First-principles data

| Compound | Space group | Case | Theory | Remark | Result |
|---|---|---|---|---|---|
| zinc-blende ZnS | F-43m, No. 216 | +3% strain applied along the [110] axis | WC | - | strain energy Es 4.803 meV atom⁻¹; longitudinal stress in uniaxial tension (+) or compression (−) 2.568 GPa |
| Ge1 Hf2 N1 | P63/mmc, No. 194 | +2.4% biaxial strain parallel to (0001) | DFT-LDA | doubtful | strain energy Es 10.28 meV atom⁻¹ |
| ordered Mg0.8Zn0.2O | I4/mmm, No. 139 | -1.2% biaxial strain parallel to (001) | rigid-ion Morse (force field) | - | strain energy Es 2.941 meV atom⁻¹; mean in-plane stress σ∥ (positive = tensile) -4.295 GPa |
| trirutile MgBi2O6 | - | -0.5% biaxial strain parallel to (001) | PET-OMat-S (machine-learned potential) | - | strain energy Es 0.381 meV atom⁻¹; mean in-plane stress σ∥ (positive = tensile) -0.922 GPa |